Computed values

crystal & space group & lab value & theory & remark & formation energy [eV per atom] \\
\hline
Sc2GaP3 & P-6m2 & - & DFT (PBEsol) & - & -0.87 \\
cubic PbTiO3 & Pm-3m & PbTiO3 (tetragonal, P4mm): formation enthalpy -1145.2 kJ/mol (298 K) & vdW-DF-C09 & - & -2.60 \\
altaite (PbTe) & - & formation enthalpy -70.7 kJ/mol (298 K) & revPBE & - & -0.45 \\
BaZrTi2O7 & Imma & - & r2SCAN meta-GGA & - & -3.31 \\
Mg3ZnSi4As8 & P1 & - & DFT (PBEsol) & - & -0.24 \\
Ti$_{3}$Co$_{3}$SiGe$_{2}$ & P$\bar{6}$2m & - & DFT (PBE) & - & -0.67 \\
Sc$_{2}$AlIn$_{3}$N$_{6}$ & P2/m & - & WC & doubtful: it includes the strain energy of another functional's geometry & -0.75 \\
ordered InSe$_{0.5}$S$_{0.5}$ & P$\bar{3}$m1 & - & r2SCAN+D3(BJ) & doubtful: it includes the strain energy of another functional's geometry & -0.71 \\
Ag$_{2}$GeO$_{3}$ & Cmc2$_{1}$ & - & SevenNet-l3i5 (machine-learned potential) & - & -0.84 \\
ordered Ta$_{0.5}$Nb$_{0.5}$N & Imm2 & - & DFT (PBE) & - & -1.14 \\
GdSmCo$_{17}$ & R3m & - & PBE+U & - & -0.08 \\
K$_{2}$CdSe$_{2}$O$_{6}$ & R$\bar{3}$m & - & r2SCAN meta-GGA & doubtful: it includes the strain energy of another functional's geometry & -1.43 \\
Mo2N & R-3m & Mo2N (phase not stated): formation enthalpy -19.5 kcal/mol (298.15 K, combustion calorimetry) & revPBE & doubtful: it includes the strain energy of another functional's geometry & -0.15 \\
MnLi2RbO3 & Pmmn, orthorhombic & - & PBE+U & - & -1.83 \\
InGa$_{5}$N$_{6}$ & Cm & - & DFT-LDA & doubtful: it includes the strain energy of another functional's geometry & -0.60 \\
SiCO4 & Cmmm & - & PBEsol+D3(BJ)-ATM & - & -1.07 \\
LiGaTe$_{2}$ & R$\bar{3}$m & - & PET-OMAD-S (machine-learned potential) & - & -0.47 \\
Sn2Si4C3Ge3 & P3m1 & - & PET-OMAD-S (machine-learned potential) & - & 0.40 \\
Ta3WMo4N4 & P4mm & - & DFT (PBEsol) & - & -0.74 \\
Pb$_{3}$HfTiO$_{7}$ & I4mm & - & DFT (PBEsol) & - & -2.22 \\
W$_{2}$MoSi$_{6}$ & Fmmm & - & DFT (PBE) & - & -0.38 \\
AlB$_{2}$N$_{2}$Sb & Cm & - & DFT (PBEsol) & - & -0.47 \\
Sb$_{3}$As$_{5}$O$_{12}$ & P1 & - & PBEsol+D3 & doubtful: it includes the strain energy of another functional's geometry & -1.25 \\
HfGeSi$_{2}$O$_{8}$ & I$\bar{4}$m2 & - & DFT (PBE) & doubtful: it includes the strain energy of another functional's geometry & -2.47 \\
Ta$_{2}$NbC$_{3}$ & C2/m & - & PET-OMat-S (machine-learned potential) & - & -0.61 \\
ScTaGa$_{2}$As$_{2}$ & F222 & - & SevenNet-l3i5 (machine-learned potential) & - & -0.41 \\
Hg$_{2}$Zn$_{2}$S$_{3}$Se & P3m1 & - & WC & - & -0.45 \\
Na$_{2}$Ga$_{2}$Se$_{3}$Te & P3m1 & - & DFT-LDA & - & -0.62 \\
Sn$_{3}$SiS$_{4}$Se$_{4}$ & P$\bar{3}$m1 & - & DFT-LDA & doubtful: it includes the strain energy of another functional's geometry & -0.38 \\
ScI3O9 & P63 & - & DFT (PBEsol) & - & -1.08 \\
Sn2SSe3 & P3m1 & - & PET-OMAD-S (machine-learned potential) & doubtful: it includes the strain energy of another functional's geometry & -0.36 \\
In$_{2}$Ga$_{4}$AlP$_{7}$ & Imm2 & - & DFT (PBE) & doubtful: it includes the strain energy of another functional's geometry & -0.37 \\